{"compound": "SiO2", "space_group": "Pna21", "system": "+1.6% uniaxial strain along [001], other dimensions held", "method": "PBEsol", "lowest optical phonon at the zone centre (negative if imaginary) [cm⁻¹]": 86.76}
{"compound": "CuPt3", "space_group": "Pmmm", "system": "at 10 GPa", "method": "PBE", "lowest optical phonon at the zone centre (negative if imaginary) [cm⁻¹]": 72.22}